* Hf16Ta2CdGa4C12Bi4 (P-3m1): r²SCAN+rVV10 heat of formation -0.8 eV per atom